Simulation summary

We ran PBEsol on a (11-20) film of Hf (~10 Å thick, outermost Hf replaced by Sc) and found that its density of states within about 0.2 eV of the Fermi level is 0.881 states/eV per atom.

We ran PBEsol on orthorhombic WP2(010) (5.6 Å thick) and found that its density of states within about 0.2 eV of the Fermi level is 0.814 states/eV per atom.

We ran r²SCAN+rVV10 on Ni2TlSe2(101) (No. 139) (11.0 Å thick) and found that its density of states within about 0.2 eV of the Fermi level is 0.805 states/eV per atom.

When Ni3Sn-type Mg0.75Cd0.25(0001) (10.2 Å thick) is calculated with PBE, the density of states within about 0.2 eV of the Fermi level is 0.467 states/eV per atom.

We ran PBEsol on B2 MgRh(110) (6.5 Å thick) and found that its density of states within about 0.2 eV of the Fermi level is 0.995 states/eV per atom.

When TiMoC(11-20) (No. 156) (7.5 Å thick) is calculated with PBE, the density of states within about 0.2 eV of the Fermi level is 0.790 states/eV per atom.

We ran r2SCAN on ordered Si1.5Ge0.5C(100) (No. 44) (4.9 Å thick) and found that its density of states within about 0.2 eV of the Fermi level is 0.482 states/eV per atom.

We ran PBE on HfSi(11-20) (No. 194) (9.3 Å thick) and found that its density of states within about 0.2 eV of the Fermi level is 0.502 states/eV per atom.

We ran AM05 on TiTaSi4(010) (No. 38) (5.3 Å thick) and found that its density of states within about 0.2 eV of the Fermi level is 0.622 states/eV per atom.

We ran revPBE on a (010) film of TiSnO4 (film thickness ca. 10 Å, Miller indices {110} in the underlying tetragonal lattice, S substitution at the outermost O positions) and found that its density of states within about 0.2 eV of the Fermi level is 0.127 states/eV per atom.

When WSiGe(010) (No. 59) (8.0 Å thick) is calculated with PBE, the density of states within about 0.2 eV of the Fermi level is 0.689 states/eV per atom.

We ran r2SCAN on ScAuGe(10-10) (No. 186) (11.2 Å thick) and found that its density of states within about 0.2 eV of the Fermi level is 0.459 states/eV per atom.

When Cu(111) (12.6 Å thick) is calculated with r²SCAN+D3(BJ), the density of states within about 0.2 eV of the Fermi level is 0.306 states/eV per atom.

When NiCu2(110) (No. 71) (10.2 Å thick) is calculated with PBEsol (remark: doubtful), the density of states within about 0.2 eV of the Fermi level is 0.674 states/eV per atom.

We ran r2SCAN on the (010) surface of TaNbN2 (Pmm2) (10.3 Å film) and found that its density of states within about 0.2 eV of the Fermi level is 0.390 states/eV per atom.

We ran r²SCAN+rVV10 on a sheet of NbWS4 (No. 12) (layer count 2) and found that its density of states within about 0.2 eV of the Fermi level is 0.392 states/eV per atom.

We ran LDA on MgAl2(0001) (No. 164) (21.5 Å thick) and found that its density of states within about 0.2 eV of the Fermi level is 0.428 states/eV per atom.

When a sheet of NbBiCl (No. 156) (layer count 2) is calculated with rev-vdW-DF2, the density of states within about 0.2 eV of the Fermi level is 0.587 states/eV per atom.

We ran PBE on CaZn2Sb2 (No. 164) and found that its density of states within about 0.2 eV of the Fermi level is 0.042 states/eV per atom.

When ZnBi(010) (No. 61) (12.2 Å thick) is calculated with WC (remark: doubtful), the density of states within about 0.2 eV of the Fermi level is 0.103 states/eV per atom.

When TiNbRu2 (No. 225) is calculated with optB88-vdW (remark: doubtful), the density of states within about 0.2 eV of the Fermi level is 0.857 states/eV per atom.

When W3Ge2Si4 (C2/m) is calculated with SCAN, the density of states within about 0.2 eV of the Fermi level is 0.079 states/eV per atom.

When a (110) film of CoAl (approximately 8 Å thick) is calculated with PBEsol, the density of states within about 0.2 eV of the Fermi level is 0.740 states/eV per atom.

We ran PBE on LuTaS2Se2 (No. 6) and found that its density of states within about 0.2 eV of the Fermi level is 0.131 states/eV per atom.

When CoSBr (Pmmn) is calculated with rev-vdW-DF2, the density of states within about 0.2 eV of the Fermi level is 0.275 states/eV per atom.

When the (010) surface of Ag2CuSn (P21/m) (9.1 Å film) is calculated with PBEsol, the density of states within about 0.2 eV of the Fermi level is 0.259 states/eV per atom.

When ScZrGa2 (No. 47) is calculated with PBEsol, the density of states within about 0.2 eV of the Fermi level is 0.798 states/eV per atom and the mean Fermi velocity is 3.399 10⁵ m/s.

We ran optB88-vdW on NiSeS(001) (No. 14) (11.4 Å thick) and found that its density of states within about 0.2 eV of the Fermi level is 0.697 states/eV per atom.

When the (10-10) surface of NiFe (R-3m) (4.4 Å film) is calculated with LDA, the density of states within about 0.2 eV of the Fermi level is 1.206 states/eV per atom, the spin polarisation near the Fermi level is -72.64 % and the largest spin moment on one atom is 2.942 μB.

When ordered PdGe0.5Si0.5 (No. 4) is calculated with PBE, the density of states within about 0.2 eV of the Fermi level is 0.297 states/eV per atom.

We ran PBE on CoAl6 (No. 12) and found that its density of states within about 0.2 eV of the Fermi level is 0.439 states/eV per atom.

We ran PBEsol on TaW2Mo2(100) (No. 12) (12.9 Å thick) and found that its density of states within about 0.2 eV of the Fermi level is 0.690 states/eV per atom.